Task: estimate the DFT-r2SCAN result for Ta$_2$O$_3$(SeO$_3$)$_2$ (P2$_1$/c).
Answer: calculated bandgap energy 3.7 eV

Q: What does DFT-r2SCAN give for ZrNbAl$_2$ (Pnma)?
A: The calculated bandgap energy is 0.0 eV.

Q: What does DFT-HSE06 give for NiCuAs (P4/nmm)?
A: The calculated bandgap energy is 0.0 eV.

Task: estimate the DFT-r2SCAN result for Ni3Pt2Zn4 (C2/m).
Answer: calculated bandgap energy 0.0 eV

Q: What does DFT-r2SCAN give for Pr2(CN2)3 (C2/m) (remark: 4f levels left out)?
A: The calculated bandgap energy is 2.8 eV.

Task: estimate the DFT-r2SCAN result for KGaMo2O8 (C2/c).
Answer: calculated bandgap energy 4.3 eV

As measured, Mg2SiO4 (Pnma) has a band gap of 8.7 eV (forsterite, 300 K, normal-incidence specular reflectance).
Task: estimate the GW (G0W0 from r2SCAN) result for forsterite (Mg2SiO4) (Pnma).
Answer: calculated bandgap energy 8.4 eV

Task: estimate the DFT-HSE06 result for NaUO(PO4) (C2/c).
Answer: calculated bandgap energy 3.5 eV

Task: estimate the DFT-r2SCAN result for Y$_2$ScGa (P4/mmm).
Answer: calculated bandgap energy 0.0 eV

Task: estimate the DFT-HSE06 result for NiRh$_3$Ir (P$\bar{1}$).
Answer: calculated bandgap energy 0.0 eV

Task: estimate the DFT-HSE06 result for SrLaAgSe$_3$ (P2$_1$/m).
Answer: calculated bandgap energy 1.9 eV

Task: estimate the DFT-HSE06 result for TaVRu$_2$Sb$_2$ (Pm).
Answer: calculated bandgap energy 1.1 eV

Q: What does DFT-HSE06 give for Ca$_3$In$_2$Si$_4$ (C2/m)?
A: The calculated bandgap energy is 0.0 eV.

Task: estimate the DFT-r2SCAN result for OsAsTe (P2$_1$/c).
Answer: calculated bandgap energy 1.4 eV

Task: estimate the r2SCAN+U result for BaYbFe4O7 (P21).
Answer: calculated bandgap energy 0.1 eV

Task: estimate the DFT-HSE06 result for Ag$_2$SnSiTe$_4$ (Fmm2).
Answer: calculated bandgap energy 0.7 eV